Simulation summary

Calculations on Ba₂Bi₂S₅ [C2/m, #12] with DFT (PBEsol) (remark: doubtful) yield a hole mass (harmonic mean over directions) of 0.376 m_e.
Calculations on InGa₂P₂As [I4̄m2, #119] with r2SCAN meta-GGA yield a hole mass (harmonic mean over directions) of 0.174 m_e.
With DFT-LDA, we obtain for Zr2Sn3S7Se3 [P3m1] a hole mass (harmonic mean over directions) of 0.347 m_e.
With r2SCAN meta-GGA, we obtain for CsRbK₂Au₂P₂ [Pm, #6] a hole mass (harmonic mean over directions) of 1.896 m_e, a highest zone-centre vibration of the computed cell of 308.7 cm⁻¹ and an energy of mixing from RbKAuP and CsKAuP in the P21/m structure of 4.052 meV/atom.